DFT results

Task: estimate the PBE0-1/3 result for Re replacing Zn (Re(Zn)) in ilmenite-type ZnGeO3 (#148) (1 in 8).
Answer: calculated gap between filled and empty levels 1.748 eV, net spin moment of the cell 1 μB and largest spin moment on one atom 0.636 μB

Q: What does HSE06 give for Fe replacing Mo (Fe(Mo)) (site 1 of 2) in trigonal WMoSeTe3 (#156) (1 in 6) (remark: doubtful: the moment doesn't fit the electron count, so bands are partly filled on this k-mesh)?
A: The calculated gap between filled and empty levels is 0.000 eV, the net spin moment of the cell is 3 μB and the largest spin moment on one atom is 3.227 μB.

Q: What does vdW-DF3-opt2 give for orthorhombic In8PCAs6 (#38) (far pair)?
A: The calculated gap between filled and empty levels is 0.000 eV.

Q: What does r²SCAN give for Mg substituting for Cu in Cu2GaAlO4 (P-3m1) (25% Mg)?
A: The calculated gap between filled and empty levels is 0.000 eV.

Task: estimate the r²SCAN result for Si substituting for P (site 2 of 2) in Al3NPAs (P1) (1 in 8).
Answer: calculated gap between filled and empty levels 0.000 eV

Q: What does OFR2 give for triclinic CdHg2ZnTe4 (#1)?
A: The calculated gap between filled and empty levels is 0.109 eV.

Task: estimate the HSE06+D3(BJ) result for Cl substituting for S (site 2 of 7) in W3MoS7Te (P3m1) (1 in 28).
Answer: calculated gap between filled and empty levels 0.000 eV and largest spin moment on one atom 0.423 μB

Task: estimate the BEEF-vdW result for Ge substituting for O (next to 1 Sn) in Ruddlesden-Popper Ba2SnO4 (I4/mmm) (1 in 20).
Answer: calculated gap between filled and empty levels 0.870 eV

Task: estimate the PBEsol result for a neutral He interstitial (He(i)) in monoclinic CuFeBr2I2 (#5) (30-atom cell) (remark: not the ground state).
Answer: calculated gap between filled and empty levels 0.000 eV

Task: estimate the HSE06 result for Cd replacing Ga (Cd(Ga)) (6-fold site) in orthorhombic Ga2GeO5 (#58) (1 in 8).
Answer: calculated gap between filled and empty levels 0.000 eV

Task: estimate the PBEsol result for a neutral As vacancy (V(As)) in triclinic Ba2GaAsO (#2) (30-atom cell) (remark: doubtful: the moment doesn't fit the electron count, so bands are partly filled on this k-mesh).
Answer: calculated gap between filled and empty levels 0.000 eV

Task: estimate the PBEsol result for Sn2GeSi (I212121).
Answer: calculated gap between filled and empty levels 0.000 eV

Task: estimate the HSE06 result for Ag replacing Mg (Ag(Mg)) (site 1 of 2) in triclinic MgHgS2 (#1) (1 in 8).
Answer: calculated gap between filled and empty levels 0.000 eV

Q: What does HSE06 give for Gd replacing Mo (Gd(Mo)) in MoO3-II (#11) (1 in 8)?
A: The calculated gap between filled and empty levels is 2.338 eV, the net spin moment of the cell is 4 μB and the largest spin moment on one atom is 6.929 μB.

Q: What does HSE06 give for a neutral Ir-on-Mn antisite in Nb2Mn3Ir (P63/mmc) (36-atom cell)?
A: The calculated gap between filled and empty levels is 0.000 eV.

Q: What does LDA give for a neutral S vacancy (V(S)) (site 1 of 3) in rhombohedral Zn4S3Te (#160) (32-atom cell)?
A: The calculated gap between filled and empty levels is 0.000 eV.

Task: estimate the LDA result for Si replacing As (Si(As)) (site 1 of 4) in triclinic Ga7BAs4Sb4 (#1) (1 in 8).
Answer: calculated gap between filled and empty levels 0.000 eV

Task: estimate the HSE06 result for vanadium replacing Mo in tetragonal NdTlMo2O8 (#126) (1 in 4).
Answer: calculated gap between filled and empty levels 0.000 eV, net spin moment of the cell 5 μB and largest spin moment on one atom 2.709 μB

Task: estimate the DD-RSH-CAM result for a neutral P vacancy (V(P)) in trigonal Rb3LuP2O8 (#164) (42-atom cell).
Answer: calculated gap between filled and empty levels 4.562 eV, net spin moment of the cell 1 μB and largest spin moment on one atom 0.851 μB

Q: What does PBEsol give for Sb replacing Ti (Sb(Ti)) in a sheet of HfZrTi2S8 (1 in 6)?
A: The calculated gap between filled and empty levels is 0.000 eV.

Q: What does PBEsol give for a neutral Te vacancy (V(Te)) in tetragonal Ag2InGaTe4 (#121) (32-atom cell)?
A: The calculated gap between filled and empty levels is 0.077 eV.

Q: What does Hartree-Fock give for Mo substituting for Si in Bi4Si3O12 (I-43d) (1 in 6)?
A: The calculated gap between filled and empty levels is 10.35 eV.

Q: What does r²SCAN+rVV10 give for Al replacing Ni (Al(Ni)) in tetragonal BaTiNiP2 (#119) (1 in 5) (remark: doubtful: the moment doesn't fit the electron count, so bands are partly filled on this k-mesh)?
A: The calculated gap between filled and empty levels is 0.000 eV.

Task: estimate the HSE06 result for Ag replacing Cu (Ag(Cu)) in monoclinic Mg5CuO6 (#12) (1 in 4).
Answer: calculated gap between filled and empty levels 2.156 eV and largest spin moment on one atom 0.756 μB

Q: What does B1WC give for As replacing S (As(S)) (next to 2 Hg and 4 Mg) in orthorhombic Mg3HgS4 (#65) (1 in 16)?
A: The calculated gap between filled and empty levels is 0.000 eV.

Task: estimate the HSE06 result for Li replacing Zn (Li(Zn)) in monoclinic PbCd2ZnSe4 (#8) (1 in 4) (remark: doubtful: the run may have ended in a false, metastable or unconverged electronic or spin state).
Answer: calculated gap between filled and empty levels 0.000 eV, net spin moment of the cell 0.000 μB and largest spin moment on one atom 0.086 μB

Task: estimate the B3PW91 result for triclinic K2Cu3Se4O12 (#2).
Answer: calculated gap between filled and empty levels 3.205 eV and largest spin moment on one atom 0.739 μB

Q: What does WC give for monoclinic SnGe6S3Te4 (#8)?
A: The calculated gap between filled and empty levels is 0.150 eV.

Q: What does HSE06 give for a neutral P vacancy (V(P)) (site 2 of 5) in monoclinic AlB5P5As (#6) (24-atom cell)?
A: The calculated gap between filled and empty levels is 0.000 eV.

Q: What does DD-RSH-CAM give for Na replacing Si (Na(Si)) (site 3 of 3) in HP2-SiS2 (1 in 12)?
A: The calculated gap between filled and empty levels is 2.490 eV, the net spin moment of the cell is 1 μB and the largest spin moment on one atom is 0.290 μB.

Task: estimate the rev-vdW-DF2 result for Sb replacing Si (Sb(Si)) in β-Mg2Si (1 in 16).
Answer: calculated gap between filled and empty levels 0.000 eV

Q: What does HSE06 give for a neutral As vacancy (V(As)) (site 2 of 6) in orthorhombic In2Ga3BAs6 (#25) (24-atom cell)?
A: The calculated gap between filled and empty levels is 0.000 eV.